Task: estimate the AM05 result for Cd substituting for Al in fluorite-type PtAl2 [Fm-3m] (1 in 16).
Answer: electronic density of states near the Fermi level (within about 0.4 eV) 0.383 states/eV per atom

Q: What does HSE06 give for a neutral missing In atom (v_{In}) in trigonal La₃RhPt₂In₃ [P31m, no. 157] (27-site supercell)?
A: The electronic density of states near the Fermi level (within about 0.4 eV) is 0.591 states/eV per atom.

Q: What does optB86b-vdW give for tetragonal Ta₁₉VMo₁₂ [I4mm, no. 107]?
A: The electronic density of states near the Fermi level (within about 0.4 eV) is 0.905 states/eV per atom.

Task: estimate the MS-PBEl result for tetragonal Pt₄GaSi [P4/mmm, no. 123].
Answer: electronic density of states near the Fermi level (within about 0.4 eV) 0.190 states/eV per atom

Q: What does SG4 give for a neutral missing Ru atom (v_{Ru}) in tetragonal Ru₂NiB₂ [P4/mbm, no. 127] (40-site supercell)?
A: The electronic density of states near the Fermi level (within about 0.4 eV) is 0.637 states/eV per atom.

Q: What does PBEsol give for a neutral Ni vacancy (11-fold site) in Ni8InSn2 [Immm] (33-atom cell)?
A: The electronic density of states near the Fermi level (within about 0.4 eV) is 0.961 states/eV per atom.

Task: estimate the PBEsol result for substitutional B on the C site (B_{C}) in tetragonal Ti₆C₂O [P4₂/mnm, no. 136] (25% B doping).
Answer: electronic density of states near the Fermi level (within about 0.4 eV) 0.613 states/eV per atom

Q: What does HISS give for substitutional Hf on the Sc site (Hf_{Sc}) in tetragonal MgSc₂Al₉ [P4/mmm, no. 123] (on 1 of 8 sublattice sites)?
A: The electronic density of states near the Fermi level (within about 0.4 eV) is 0.310 states/eV per atom.

Task: estimate the r2SCAN+SOC result for tetragonal ZrTiN₂ [P4mm, no. 99].
Answer: electronic density of states near the Fermi level (within about 0.4 eV) 0.393 states/eV per atom

Q: What does TM give for a substitutional Ag atom (Ag_{Bi}) in Bi-I (on 1 of 32 sublattice sites)?
A: The electronic density of states near the Fermi level (within about 0.4 eV) is 0.311 states/eV per atom.

Q: What does MS-B86bl give for a neutral missing Zn atom (v_{Zn}) in rhombohedral Mg₂YPd₄Zn [R3̄m, no. 166] (32-site supercell)?
A: The electronic density of states near the Fermi level (within about 0.4 eV) is 0.422 states/eV per atom.

Task: estimate the PBEsol result for neutral Al on the Cu site (Al_{Cu}) (next to 6 Al and 8 Cu) in rhombohedral Cu₄Al₃ [R3̄, no. 148] (28-site supercell).
Answer: electronic density of states near the Fermi level (within about 0.4 eV) 0.259 states/eV per atom

Task: estimate the HSE06 result for Nb substituting for Pt in PtCoO2 [R-3m] (1 in 7) (remark: doubtful: the average over energy may be far from the value at the Fermi level itself, and can even change the other way).
Answer: electronic density of states near the Fermi level (within about 0.4 eV) 0.141 states/eV per atom

Q: What does HSE06 give for neutral In on the Ir site (In_{Ir}) in tetragonal Ir₂Ni₄In₂C [P4/mmm, no. 123] (36-site supercell)?
A: The electronic density of states near the Fermi level (within about 0.4 eV) is 0.282 states/eV per atom.

Task: estimate the PBEsol result for Bi substituting for Zn in Ti2ZnN [P63/mmc] (1 in 8).
Answer: electronic density of states near the Fermi level (within about 0.4 eV) 0.480 states/eV per atom

Task: estimate the r2SCAN+SOC result for orthorhombic Ti₅WRu₆ [Immm, no. 71].
Answer: electronic density of states near the Fermi level (within about 0.4 eV) 0.662 states/eV per atom